Calculated properties

Hf2Si [I4/mcm, no. 140], Nb_{Hf}, with 25% niobium
functional: optB88-vdW
DOS within ~0.4 eV of E_F: 0.462 states/eV per atom

rock-salt ZrN [Fm-3m], Li substituting for Zr, 6.25% Li
functional: mBEEF
DOS within ~0.4 eV of E_F: 0.311 states/eV per atom

Nb3Rh [Pm-3n, no. 223], Au_{Rh}, with 12.5% gold
functional: HISS
DOS within ~0.4 eV of E_F: 0.608 states/eV per atom

SrAg6As2 [P4/mmm, no. 123], neutral V_{Sr}, 36-atom supercell
functional: HSE
DOS within ~0.4 eV of E_F: 0.285 states/eV per atom